Computed values

Compound & Space group & System & Functional & Near-Fermi-level density of states (DOS, window half-width ≈ 0.2 eV) [states/eV per atom] & ⟨v_F⟩ [10⁵ m/s] & Strain energy per atom [meV/atom] & Longitudinal stress in uniaxial tension (+) or compression (−) [GPa] \\
\hline
Ba1 In1 Pt1 Zn1 & R3m, No. 160 & -0.75% uniaxial strain along [0001] & PBEsol & 0.505 & 4.785 & 0.301 & -0.383 \\